Simulation summary

crystal & symmetry & system & method & remark & workfunction [eV] \\
\hline
NiAgCu2 & R-3m & (11-20) surface, 7.9 Å film & r2SCAN & doubtful & 4.21 \\
HfGaAl & P4/nmm & (001) surface, 7.0 Å film & HSE06 & - & 4.05 \\